Simulation summary

TASK predicts that a V_O–N complex near the a-Al2O3/β-Ga2O3(-201) interface (β-Ga2O3, d = 1.1 Å from interface 1) (remark: one site in one model; shallow levels aren't counted) has a stable charge with the Fermi level at the VBM of β-Ga2O3 of 1 e and a stable charge with the Fermi level at the CBM of β-Ga2O3 of -1 e.